Computed values

Ta6In3C4(0001) surface (space group #187) by r²SCAN => electron work function 4.09 eV
Y2PdAu3(110) surface (space group #99) by LDA => electron work function 3.94 eV